Calculated properties

compound  space group  system  theory  remark  result
hcp Hf  P63/mmc  (11-20) surface, 6.4 Å film  DFT-PBE  -  mean distance to the nearest neighbour 3.023 Å; distance between the film's outermost nuclei 4.516 Å; shortest distance between two atoms 3.023 Å
In2GaP2As  P3m1  (11-20) surface, 4.1 Å film  DFT-PBEsol  -  mean distance to the nearest neighbour 2.416 Å; distance between the film's outermost nuclei 2.867 Å; shortest distance between two atoms 2.289 Å
CdCl2  R-3m  sheet, 4 layers  r2SCAN+D3(BJ)  -  mean distance to the nearest neighbour 2.643 Å; height between the outermost atoms 20.50 Å; mean spacing of the layers 5.870 Å
AgAu2  Immm  (010)-oriented surface, 6.1 Å thick film  DFT-PBEsol  -  mean distance to the nearest neighbour 2.847 Å; distance between the film's outermost nuclei 4.043 Å; shortest distance between two atoms 2.843 Å
AlB2-type ScB2  -  (10-11)-oriented surface, 10.7 Å thick film  DFT-PBEsol  -  mean distance to the nearest neighbour 1.982 Å; distance between the film's outermost nuclei 8.816 Å; shortest distance between two atoms 1.729 Å
In6Te3SeS2  -  two-dimensional crystal  DFT-r2SCAN  -  mean distance to the nearest neighbour 2.657 Å; height between the outermost atoms 5.854 Å; lattice constant a 4.143 Å; lattice constant b 21.34 Å; mean distance from Se to its 3 nearest neighbours 2.670 Å; mean distance from S to its 3 nearest neighbours 2.559 Å
FeF2  P4_2/mnm  (001)-oriented surface, 4.2 Å thick film  DFT-PBEsol  not the ground state  mean distance to the nearest neighbour 1.919 Å; distance between the film's outermost nuclei 2.711 Å; shortest distance between two atoms 1.915 Å
CrCTe  Pmn2_1  (100)-oriented surface, 6.8 Å thick film  DFT-PBE  -  mean distance to the nearest neighbour 1.993 Å; distance between the film's outermost nuclei 5.958 Å; shortest distance between two atoms 1.906 Å
stishovite (SiO2)  P4_2/mnm  (101)-oriented surface, 9.0 Å thick film  DFT-PBEsol  -  mean distance to the nearest neighbour 1.699 Å; distance between the film's outermost nuclei 8.482 Å; shortest distance between two atoms 1.644 Å
LaAgSb2  P4/nmm  (100)-oriented surface, 8.8 Å thick film  DFT-PBEsol  -  mean distance to the nearest neighbour 2.888 Å; distance between the film's outermost nuclei 7.201 Å; shortest distance between two atoms 2.671 Å
CuSe  F-43m  (110)-oriented surface, 5.7 Å thick film  DFT-PBEsol  -  mean distance to the nearest neighbour 2.299 Å; distance between the film's outermost nuclei 4.204 Å; shortest distance between two atoms 2.277 Å
Co2GeSi  P2_1  (001)-oriented surface, 9.1 Å thick film  DFT-PBE  -  mean distance to the nearest neighbour 2.298 Å; distance between the film's outermost nuclei 8.435 Å; shortest distance between two atoms 2.224 Å
MgZn2O3  Imm2  (010)-oriented surface, 14.5 Å thick film  DFT-PBEsol  -  mean distance to the nearest neighbour 1.939 Å; distance between the film's outermost nuclei 12.85 Å; shortest distance between two atoms 1.853 Å
Fe  -  (001)-oriented film, t ≈ 13 Å, outermost Fe atoms replaced with Mo  DFT-PBEsol  -  mean distance to the nearest neighbour 2.443 Å; height between the outermost atoms 11.53 Å; distance from a replaced site to the nearest atom of the rest of the film 2.504 Å
Ni3Sn4  C2/m  (110)-oriented surface, 7.8 Å thick film  DFT-PBE  -  mean distance to the nearest neighbour 2.558 Å; distance between the film's outermost nuclei 7.012 Å; shortest distance between two atoms 2.520 Å
Mo3SnTe8  Pm  two-dimensional crystal, layer number N = 1  PBE+D3(BJ)  -  mean distance to the nearest neighbour 2.778 Å; height between the outermost atoms 11.30 Å; lattice constant a 3.503 Å; lattice constant b 6.259 Å
CoNi2Si6  I4/mmm  (100)-oriented surface, 3.8 Å thick film  DFT-PBE  -  mean distance to the nearest neighbour 2.278 Å; distance between the film's outermost nuclei 2.822 Å; shortest distance between two atoms 2.216 Å
Fe2P-type Pt2Ge  -  (10-10)-oriented surface, 17.7 Å thick film  DFT-PBE  -  mean distance to the nearest neighbour 2.508 Å; distance between the film's outermost nuclei 15.94 Å; shortest distance between two atoms 2.391 Å
AlScO3  P3m1  two-dimensional crystal, layer number N = 1  PBE+D3(BJ)  -  mean distance to the nearest neighbour 1.849 Å; height between the outermost atoms 4.444 Å; lattice constant a 3.123 Å
1T-TiSe2  P-3m1  two-dimensional crystal, 5L  PBE+D3(BJ)  -  mean distance to the nearest neighbour 2.542 Å; height between the outermost atoms 26.74 Å; mean spacing of the layers 5.901 Å
TaWO4  Cmmm  (010)-oriented surface, 7.1 Å thick film  DFT-PBE  -  mean distance to the nearest neighbour 1.969 Å; distance between the film's outermost nuclei 6.980 Å; shortest distance between two atoms 1.887 Å
Pt2GaSb  Pmn2_1  (100)-oriented surface, 3.8 Å thick film  DFT-PBEsol  -  mean distance to the nearest neighbour 2.548 Å; distance between the film's outermost nuclei 3.035 Å; shortest distance between two atoms 2.517 Å
InP  -  (10-10)-oriented film, t ≈ 10 Å, outermost P atoms replaced with As  DFT-PBE  -  mean distance to the nearest neighbour 2.776 Å; height between the outermost atoms 9.444 Å; distance from a replaced site to the nearest atom of the rest of the film 2.863 Å
TiMoN2  P-3m1  (10-10)-oriented surface, 5.0 Å thick film  DFT-PBE  -  mean distance to the nearest neighbour 2.045 Å; distance between the film's outermost nuclei 3.684 Å; shortest distance between two atoms 1.960 Å
alpha-MoSi2  -  (001)-oriented surface, 11.7 Å thick film  DFT-PBEsol  -  mean distance to the nearest neighbour 2.543 Å; distance between the film's outermost nuclei 10.20 Å; shortest distance between two atoms 2.496 Å
CuSnO2  P4mm  sheet, 2 layers  PBE+D3(BJ)  -  mean distance to the nearest neighbour 2.020 Å; height between the outermost atoms 5.928 Å; mean spacing of the layers 4.380 Å
Fe2AsI  P4mm  two-dimensional crystal, 4L  rev-vdW-DF2  -  mean distance to the nearest neighbour 2.480 Å; height between the outermost atoms 22.06 Å; mean spacing of the layers 6.141 Å
beta-Ga2O3  C2/m  (110) surface, 6.0 Å film  DFT-PBE  doubtful: the cells may differ in a second way, such as a distortion that only some of them made, so their differences needn't come from the stated change  mean distance to the nearest neighbour 1.856 Å; shortest distance between two atoms 1.796 Å
Pb2SnSe2Te  I4/mmm  (110)-oriented surface, 12.2 Å thick film  DFT (LDA)  -  mean distance to the nearest neighbour 2.865 Å; distance between the film's outermost nuclei 9.480 Å; shortest distance between two atoms 2.811 Å
TiGeSi  F222  (110)-oriented surface, 8.5 Å thick film  DFT-PBE  -  mean distance to the nearest neighbour 2.547 Å; distance between the film's outermost nuclei 7.609 Å; shortest distance between two atoms 2.498 Å
rutile MgF2  P4_2/mnm  (100)-oriented surface, 9.3 Å thick film  DFT-PBEsol  -  mean distance to the nearest neighbour 1.950 Å; distance between the film's outermost nuclei 8.930 Å; shortest distance between two atoms 1.905 Å
IrCu  P-6m2  (11-20)-oriented surface, 8.0 Å thick film  DFT-PBEsol  -  mean distance to the nearest neighbour 2.523 Å; distance between the film's outermost nuclei 6.422 Å; shortest distance between two atoms 2.510 Å